Hf3VC4 (Pm-3m) was studied in LAK, where its density of electronic states g(E) within roughly 0.2 eV on either side of the Fermi level equals 0.291 states/eV per atom.
Within r2SCAN, trigonal MgBeZn2S4 (P3m1) is found to have a lowest zone-center optical phonon frequency (negative if imaginary) of 59.00 cm^-1.
monoclinic K3Sc3TeSe5 (Cm) was studied in r2SCAN, where its E_form equals -1.81 eV atom⁻¹.
Within r2SCAN, monoclinic tungsten diarsenide (WAs2) (C2/m) (uniaxially strained by +3% along [010], zero transverse strain) is found to have a density of electronic states g(E) within roughly 0.2 eV on either side of the Fermi level of 0.406 states/eV per atom, a strain energy of 10.73 meV atom⁻¹ and a σ (uniaxial, tension positive) of 6.315 GPa.